First-principles data

With PBEsol on HSE06 geometries, we obtain for the Nb$_{\mathrm{Zr}}$-Y$_{\mathrm{Zr}}$ associate in monoclinic zirconia (charge -1, spin 1/2, about C1 symmetry, nucleus: Zr with 7 O at 2.05 to 2.28 Å, 3.42 Å from the atom with the most spin) (remark: not checked against measurements) an e²qQ/h (⁹¹Zr) of -22.4 MHz.